Computed values

Formula & Symmetry & Case & Method & Remark & Net spin on the atom (in its Voronoi cell) [electrons] & Net s spin on the atom (in its PAW sphere) [electrons] & Net p spin on the atom (in its PAW sphere) [electrons] & Net d spin on the atom (in its PAW sphere) [electrons] \\
\hline
HfO2 & Pca21 & Lu on Hf's site, charge 0, spin 1/2, about C1 symmetry, nucleus: Hf with 7 O at 2.03 to 2.21 Å, 2.18 Å from the atom with the most spin & HSE06 & a lower, rearranged state exists; the defect's images may have set the spin's place; the electron may be partly the host's own & -0.019 & -0.001 & -0.001 & -0.019 \\